Calculated properties

Calculations on the reaction O-H* + RuCp2 → O-Ru(C5H5)* + CpH (RuCp2 = bis(cyclopentadienyl)ruthenium) on amorphous InGaZnO4 with 6.9 OH per nm² (1.16 nm² cell) with r2SCAN+rVV10 (remark: one patch of a glass that a learned potential made; the slab has a lower form) yield a H–C separation at the saddle point for the bond that forms of 1.15 Å, a Ru–O separation at the saddle point for the bond that forms of 2.84 Å, a d_TS(O–H) of the bond cleaved in the reaction of 1.71 Å and a minimum possible magnitude of the transition state's imaginary frequency of 279 1/cm.

With r2SCAN+rVV10, we obtain for the reaction Mo(C6H6)(C6H6·H)* + H2 → MoH(C6H6)* + C6H6·H2 on product state of O-H* + Mo(C6H6)2 → O-Mo(C6H6)(C6H6·H)* on amorphous Ta2O5 with 4.7 OH per nm² (lateral cell area: 1.27 nm²) (remark: an unconfirmed saddle; one patch of a glass that a learned potential made; the slab has a lower form) a H–C separation at the saddle point for the bond that forms of 1.31 Å, a Mo–H separation at the saddle point for the bond that forms of 1.68 Å, a transition-state distance of the cleaved H-H bond of 1.96 Å and a minimum possible magnitude of the transition state's imaginary frequency of 53 1/cm.

Calculations on the reaction C4H10O3P* + H* → C4H10 + HO3P* at a full inhibitor layer of butylphosphonic acid (bound by BuPO3H2 + OH* → PC4H10O3* + H2O; 1.4 per nm²) on amorphous WO3 with 4.1 OH per nm² (a model of tungsten's native oxide) (1.46 nm² cell) with r2SCAN+rVV10 (remark: one patch of a glass that a learned potential made) yield a H–C separation at the saddle point for the bond that forms of 1.18 Å, a d_TS(P–C) of the bond cleaved in the reaction of 1.94 Å, a d_TS(O–H) of the bond cleaved in the reaction of 1.87 Å and a minimum possible magnitude of the transition state's imaginary frequency of 398 1/cm.

Calculations on the reaction N-H* + RuCp2 → N-Ru(C5H5)* + CpH (RuCp2 = bis(cyclopentadienyl)ruthenium) on Si(100)-(2×1), with one NH2 and one H on each dimer, and every NH2 on the same side of the row (1.18 nm² cell) with r2SCAN+rVV10 yield a H–C separation at the saddle point for the bond that forms of 1.29 Å, a Ru–N separation at the saddle point for the bond that forms of 2.13 Å, a d_TS(N–H) of the bond cleaved in the reaction of 1.42 Å, a smallest of the 5 scissile ruthenium–carbon bond distances at the transition state of 2.14 Å, a longest ruthenium–carbon distance in the transition state among the 5 such bonds broken in the reaction of 2.99 Å and a minimum possible magnitude of the transition state's imaginary frequency of 1017 1/cm.

With r2SCAN+rVV10, we obtain for the reaction C5H7O2* + H2O → Hacac + OH* at a full inhibitor layer of acetylacetone (enol) (bound by Hacac → C5H7O2* + ½ H2; 2.4 per nm²) on bare Pt(111) (1.67 nm² cell) a H–C separation at the saddle point for the bond that forms of 1.32 Å, a d_TS(O–H) of the bond cleaved in the reaction of 1.30 Å, a C-Pt interatomic distance at the TS geometry (shorter of two bonds broken in the reaction) of 2.16 Å, a longer of the two scissile C–Pt bond lengths in the TS geometry of 3.38 Å, a minimum possible magnitude of the transition state's imaginary frequency of 1188 1/cm and a zero-point energy difference between the transition state and the separated reactants of -0.04 eV.